[r²SCAN+rVV10] Na4SnSe4 (P-421c): constant-volume specific heat (Cv, 298 K) = 0.409 kJ/(kg K)
[r²SCAN] K4BaSi3O9 (Ama2, orthorhombic): constant-volume specific heat (Cv, 298 K) = 0.607 kJ/(kg K)
[r²SCAN] Cu3Mg2SbO6 (R-3c, rhombohedral): constant-volume specific heat (Cv, 298 K) = 0.497 kJ/(kg K)
[r²SCAN] AgScZrS4 (Imma, orthorhombic): constant-volume specific heat (Cv, 298 K) = 0.427 kJ/(kg K)
[r²SCAN+U] Mg30NiVO32 (P4/mmm): constant-volume specific heat (Cv, 298 K) = 0.871 kJ/(kg K)
[r²SCAN] BaSr2Ge3O9 (P-1, triclinic): constant-volume specific heat (Cv, 298 K) = 0.428 kJ/(kg K)
[r²SCAN] Ba(BrO3)2·H2O (C2/c, monoclinic): constant-volume specific heat (Cv, 298 K) = 0.516 kJ/(kg K)
[r²SCAN+U] NaMnCrF6 (P321): constant-volume specific heat (Cv, 298 K) = 0.772 kJ/(kg K)
[r²SCAN+rVV10] 3R-zirconium dichloride: constant-volume specific heat (Cv, 298 K) = 0.418 kJ/(kg K)
[r²SCAN] MgP6N12H4 (Cmce, orthorhombic): constant-volume specific heat (Cv, 298 K) = 0.736 kJ/(kg K)
[r²SCAN+rVV10] MnSbSe2Br (Pnma, orthorhombic): constant-volume specific heat (Cv, 298 K) = 0.291 kJ/(kg K)
[r²SCAN] BaMnPF (P4/nmm, tetragonal): constant-volume specific heat (Cv, 298 K) = 0.381 kJ/(kg K)
[r²SCAN] Ti3GeO8 (C222, orthorhombic): constant-volume specific heat (Cv, 298 K) = 0.629 kJ/(kg K)
[r²SCAN+U] Rb2Ni(SO4)2·6H2O Tutton salt: constant-volume specific heat (Cv, 298 K) = 0.775 kJ/(kg K)
[r²SCAN] BaPt(SO4)2 (C2/m, monoclinic): constant-volume specific heat (Cv, 298 K) = 0.378 kJ/(kg K)
[r²SCAN+rVV10] MgBr2 (P-3m1): constant-volume specific heat (Cv, 298 K) = 0.386 kJ/(kg K)